Within r2SCAN, AuSn3 (I-42m) is found to have a unscreened plasma energy of free electrons of 4.12 eV, a least unscreened plasma energy over polarisations of 3.24 eV, a lowest plasmon of 13.12 eV, a plasmonic quality −ε1/ε2 at 633 nm of 0.88, a sunlight absorbed by an opaque piece of 21 % and a daylight through a 10 nm film of 11 %. Within r2SCAN, Sn2CuS4 (Fd-3m, no. 227) is found to have a unscreened plasma energy of free electrons of 3.21 eV, a lowest plasmon of 1.02 eV, a width of clear window above plasmon of 0.29 eV, a sunlight absorbed by an opaque piece of 68 %, a daylight through a 10 nm film of 55 % and a mean interband ε2 from 800 to 2500 nm of 1.4. Within r2SCAN, GaPd4Sc3 (P4/mmm, no. 123) is found to have a unscreened plasma energy of free electrons of 5.27 eV, a least unscreened plasma energy over polarisations of 5.03 eV, a lowest plasmon of 12.19 eV, a plasmonic quality −ε1/ε2 at 633 nm of 0.78, a sunlight absorbed by an opaque piece of 38 % and a daylight through a 10 nm film of 54 %. Within r2SCAN, Ni4ScLu (F-43m, no. 216) is found to have a unscreened plasma energy of free electrons of 3.34 eV, a lowest plasmon of 9.84 eV, a plasmonic quality −ε1/ε2 at 633 nm of 0.62, a sunlight absorbed by an opaque piece of 36 %, a daylight through a 10 nm film of 23 % and a mean interband ε2 from 800 to 2500 nm of 53. GaAu2Mg (P63/mmc, no. 194) was studied in r2SCAN, where its unscreened plasma energy of free electrons equals 6.54 eV, its least unscreened plasma energy over polarisations equals 4.35 eV, its lowest plasmon equals 11.38 eV, its plasmonic quality −ε1/ε2 at 633 nm equals 0.33, its sunlight absorbed by an opaque piece equals 33 % and its daylight through a 10 nm film equals 24 %. Within r2SCAN, CaHf3Zr2N6 (C2/m) is found to have a unscreened plasma energy of free electrons of 4.03 eV, a least unscreened plasma energy over polarisations of 3.21 eV, a lowest plasmon of 2.70 eV, a width of clear window above plasmon of 0.00 eV, a plasmonic quality −ε1/ε2 at 633 nm of 1.9 and a sunlight absorbed by an opaque piece of 32 %. Sc4Co3In (P4/mmm) was studied in r2SCAN, where its unscreened plasma energy of free electrons equals 3.67 eV, its least unscreened plasma energy over polarisations equals 2.91 eV, its lowest plasmon equals 13.34 eV, its sunlight absorbed by an opaque piece equals 50 %, its daylight through a 10 nm film equals 26 % and its width of hyperbolic range equals 0.00 eV. Within r2SCAN, Sn2In3Mg (Cmmm, no. 65) is found to have a unscreened plasma energy of free electrons of 8.36 eV, a least unscreened plasma energy over polarisations of 8.06 eV, a lowest plasmon of 11.92 eV, a plasmonic quality −ε1/ε2 at 633 nm of 1.9, a sunlight absorbed by an opaque piece of 13 % and a daylight through a 10 nm film of 13 %. Pd5MgP (P4/mmm, no. 123) was studied in r2SCAN, where its unscreened plasma energy of free electrons equals 4.21 eV, its least unscreened plasma energy over polarisations equals 3.94 eV, its lowest plasmon equals 17.25 eV, its plasmonic quality −ε1/ε2 at 633 nm equals 0.18, its sunlight absorbed by an opaque piece equals 40 % and its daylight through a 10 nm film equals 20 %. RhNi2Ti3 (P2/m, no. 10) was studied in r2SCAN, where its unscreened plasma energy of free electrons equals 3.66 eV, its least unscreened plasma energy over polarisations equals 3.12 eV, its lowest plasmon equals 14.12 eV, its sunlight absorbed by an opaque piece equals 43 %, its daylight through a 10 nm film equals 27 % and its width of hyperbolic range equals 0.00 eV. Cu2YS3 (C2/m, no. 12) was studied in r2SCAN, where its unscreened plasma energy of free electrons equals 2.13 eV, its least unscreened plasma energy over polarisations equals 1.61 eV, its lowest plasmon equals 18.06 eV, its sunlight absorbed by an opaque piece equals 71 %, its daylight through a 10 nm film equals 70 % and its width of hyperbolic range equals 0.06 eV. Within r2SCAN, Ag2Pt7La3 (R-3m, no. 166) is found to have a unscreened plasma energy of free electrons of 2.81 eV, a least unscreened plasma energy over polarisations of 2.66 eV, a lowest plasmon of 9.35 eV, a plasmonic quality −ε1/ε2 at 633 nm of 0.05, a sunlight absorbed by an opaque piece of 41 % and a daylight through a 10 nm film of 21 %. Within r2SCAN, Chevrel-phase Mo6SrS8 is found to have a unscreened plasma energy of free electrons of 0.97 eV, a least unscreened plasma energy over polarisations of 0.88 eV, a lowest plasmon of 20.11 eV, a sunlight absorbed by an opaque piece of 64 %, a daylight through a 10 nm film of 30 % and a width of hyperbolic range of 0.00 eV. Within r2SCAN, Hf2Au2Zn15 (R-3m) is found to have a unscreened plasma energy of free electrons of 4.10 eV, a lowest plasmon of 13.03 eV, a sunlight absorbed by an opaque piece of 39 %, a daylight through a 10 nm film of 20 %, a width of hyperbolic range of 0.00 eV and a mean interband ε2 from 800 to 2500 nm of 45. Within r2SCAN, Sc2ZrRh3Si3 (Amm2) is found to have a unscreened plasma energy of free electrons of 3.82 eV, a least unscreened plasma energy over polarisations of 1.72 eV, a lowest plasmon of 17.98 eV, a sunlight absorbed by an opaque piece of 46 %, a daylight through a 10 nm film of 27 % and a width of hyperbolic range of 0.39 eV. Within r2SCAN, Mg3WRh4 (P4/mmm) is found to have a unscreened plasma energy of free electrons of 5.03 eV, a least unscreened plasma energy over polarisations of 2.84 eV, a lowest plasmon of 13.86 eV, a plasmonic quality −ε1/ε2 at 633 nm of 0.37, a sunlight absorbed by an opaque piece of 36 % and a daylight through a 10 nm film of 27 %.